We ran r2SCAN meta-GGA on tetragonal Sc-Hf-Ni compound ScHf<sub>2</sub>Ni<sub>9</sub> (P4/mmm) and found that its G is 91.8 GPa, its modulus of elasticity is 236 GPa, its negative ratio of transverse to axial strain is 0.29, its D<sub>calc</sub> is 10.3 g/cc, its K is 185 GPa and its universal anisotropy factor A<sub>U</sub> is 0.39.
When tetragonal Ba-Mg-Ag-Sn compound BaMgAgSn<sub>2</sub> (I-4m2) is calculated with r2SCAN meta-GGA, the G is 28.0 GPa, the modulus of elasticity is 69.9 GPa, the negative ratio of transverse to axial strain is 0.25, the D<sub>calc</sub> is 6.01 g/cc, the K is 46.7 GPa and the universal anisotropy factor A<sub>U</sub> is 0.08.
We ran r2SCAN meta-GGA on NaEuP2O7 (P21/c) and found that its G is 41.1 GPa, its modulus of elasticity is 105 GPa, its negative ratio of transverse to axial strain is 0.28, its D<sub>calc</sub> is 4.18 g/cc, its K is 76.8 GPa and its universal anisotropy factor A<sub>U</sub> is 0.37.
When In3Se2S2 (C2/m) is calculated with r²SCAN+rVV10, the G is 15.2 GPa, the modulus of elasticity is 40.5 GPa, the negative ratio of transverse to axial strain is 0.34, the D<sub>calc</sub> is 4.85 g/cc, the K is 40.7 GPa and the universal anisotropy factor A<sub>U</sub> is 2.4.
When tetragonal ScMnCo<sub>2</sub>C (scandium manganese cobalt carbide) (P4/mmm) is calculated with r2SCAN meta-GGA, the G is 79.3 GPa, the modulus of elasticity is 199 GPa, the negative ratio of transverse to axial strain is 0.25, the D<sub>calc</sub> is 6.51 g/cc, the K is 134 GPa and the universal anisotropy factor A<sub>U</sub> is 0.96.
We ran r²SCAN+rVV10 on hexagonal lead(II) sulfide (PbS) (P6<sub>3</sub>mc) and found that its G is 19.7 GPa, its modulus of elasticity is 50.3 GPa, its negative ratio of transverse to axial strain is 0.28, its D<sub>calc</sub> is 7.36 g/cc, its K is 37.3 GPa and its universal anisotropy factor A<sub>U</sub> is 0.33. When PbS (Fm-3m) is measured, the Young's modulus is 70.2 GPa (300 K, ultrasonic pulse-echo) and the bulk modulus is 52.8 GPa. When PbS (cubic, Fm-3m) is measured, the density is 7.6 g/cm³ (298 K). When PbS (galena, Fm-3m) is measured, the shear modulus is 32.6 GPa (293 K) and the Poisson's ratio is 0.28 (isotropic mean value for mineral).
We ran r²SCAN+U on tetragonal Zn<sub>2</sub>VO(PO<sub>4</sub>)<sub>2</sub> (I4cm) and found that its G is 27.2 GPa, its modulus of elasticity is 73.2 GPa, its negative ratio of transverse to axial strain is 0.35, its D<sub>calc</sub> is 3.58 g/cc, its K is 77.8 GPa and its universal anisotropy factor A<sub>U</sub> is 2.9.
When hexagonal Rb<sub>2</sub>GeSi<sub>3</sub>O<sub>9</sub> (P6<sub>3</sub>/m) is calculated with r2SCAN meta-GGA, the G is 61.2 GPa, the modulus of elasticity is 151 GPa, the negative ratio of transverse to axial strain is 0.23, the D<sub>calc</sub> is 3.98 g/cc, the K is 92.4 GPa and the universal anisotropy factor A<sub>U</sub> is 0.23.